* Ge–Sb–Se–S glass (12.5 at.% Ge, 25 at.% Sb, 34.4 at.% Se and 28.1 at.% S): r2SCAN+D3 (remark: a learned potential made the glass) formation energy -0.225 eV/atom
* Ge–As–Sb–Te–Se glass (6 at.% Ge, 27 at.% As, 10 at.% Sb, 46.7 at.% Te and 10.3 at.% Se): r2SCAN+D3 (remark: a learned potential made the glass) formation energy 0.0505 eV/atom
* MgSiON glass (27.2 at.% Mg, 16 at.% Si, 52.3 at.% O and 4.5 at.% N): r²SCAN (remark: a learned potential made the glass) formation energy -2.753 eV/atom
* Ge–Sb–Te–S glass (30 at.% Ge, 22 at.% Sb, 34.6 at.% Te and 13.4 at.% S): r2SCAN+D3 (remark: a learned potential made the glass) formation energy -0.0125 eV/atom
* amorphous Al50La23Ta22Si5 oxide: r²SCAN (remark: a learned potential made the glass) formation energy -3.237 eV/atom
* SiAlTaON glass (15.2 at.% Si, 13.7 at.% Al, 9.1 at.% Ta, 39.1 at.% O and 23 at.% N): r²SCAN (remark: a learned potential made the glass) formation energy -2.219 eV/atom
* amorphous La50Al28Si22 oxide: r²SCAN (remark: a learned potential made the glass) formation energy -3.405 eV/atom
* Ge–Te–Se glass (40 at.% Ge, 38.4 at.% Te and 21.6 at.% Se): r2SCAN+D3 (remark: a learned potential made the glass) formation energy -0.0271 eV/atom
* Ge–Sb–Te glass (30 at.% Ge, 22 at.% Sb and 48 at.% Te): r2SCAN+D3 (remark: a learned potential made the glass) formation energy 0.0421 eV/atom
* silicon aluminum lanthanum oxide glass (Al/(Si+Al+La) = 0.28, La/(Si+Al+La) = 0.17): r²SCAN (remark: a learned potential made the glass) formation energy -3.113 eV/atom
* silicon aluminum oxide glass (Al/(Si+Al) = 0.47): r²SCAN (remark: a learned potential made the glass) formation energy -2.974 eV/atom
* amorphous Si90La10 oxide: r²SCAN (remark: a learned potential made the glass) formation energy -2.982 eV/atom
* SiAlYON glass (19.1 at.% Si, 11.6 at.% Al, 6.7 at.% Y, 56.3 at.% O and 6.3 at.% N): r²SCAN (remark: a learned potential made the glass) formation energy -2.936 eV/atom
* silicon titanium scandium oxide glass (Ti/(Si+Ti+Sc) = 0.09, Sc/(Si+Ti+Sc) = 0.05): r²SCAN (remark: a learned potential made the glass) formation energy -2.975 eV/atom
* amorphous Mg57Si43 oxide: r²SCAN (remark: a learned potential made the glass) formation energy -2.924 eV/atom
* aluminum lanthanum silicon oxide glass (La/(Al+La+Si) = 0.37, Si/(Al+La+Si) = 0.13): r²SCAN (remark: a learned potential made the glass) formation energy -3.346 eV/atom